Computed values

At the r2SCAN level, Pb3Zn3S2Te4 (P4mm) shows an energy of formation of -0.31 eV/atom. According to PBEsol, zirconium germanate (Cmmm) has an energy of formation of -2.56 eV/atom. At the LDA level, intermetallic Hf2FeIn (P4/mmm) (remark: doubtful: it relaxed to a cell whose proportions differ from the given one's by over 8%) shows an energy of formation of -0.30 eV/atom. At the rev-vdW-DF2 level, ZrTi2Se6 (zirconium titanium selenide) (C2/m) shows an energy of formation of -1.20 eV/atom. According to HSE06, β-zirconium monosilicide has an energy of formation of -1.03 eV/atom. As measured, ZrSi (phase not stated) has a formation enthalpy of -155 kJ/mol (298 K). According to SCAN, Nb2TiMoSe8 (Pmm2) (remark: doubtful: it includes the strain energy of another functional's geometry) has an energy of formation of -0.86 eV/atom. At the SOGGA11 level, SrRuNi3O8 (R-3m) (remark: doubtful: it includes the strain energy of another functional's geometry) shows an energy of formation of -0.89 eV/atom. According to BLYP, intermetallic Cr8Ni (I4/mmm) (remark: doubtful: it includes the strain energy of another functional's geometry) has an energy of formation of 0.12 eV/atom. At the rVV10 level, silicon disulfide (P6_322) shows an energy of formation of -0.44 eV/atom. In the lab, SiS2 (Ibam) shows a formation enthalpy of -250.6 kJ/mol (298 K). According to PET-OMat-S (machine-learned potential), InPd4BiSb2 (indium palladium bismuth antimonide) (P1) has an energy of formation of -0.41 eV/atom. According to PBEsol, intermetallic LaAu (Pm-3m) has an energy of formation of -0.74 eV/atom. According to RPA@r2SCAN, In2AlAs2Sb (P-3m1) has an energy of formation of -0.13 eV/atom. According to r2SCAN, VPt3Se4Te4 (P3m1) (spins ferromagnetic) (remark: doubtful: it includes the strain energy of another functional's geometry) has an energy of formation of -0.42 eV/atom. According to LDA, intermetallic Mn5Ta (P-62m) (remark: doubtful: it includes the strain energy of another functional's geometry) has an energy of formation of 0.83 eV/atom. According to OFR2, intermetallic RuAl3 (P6_3/mmc) has an energy of formation of -0.54 eV/atom. According to r2SCAN, AgCuO (P21/m) has an energy of formation of -0.36 eV/atom.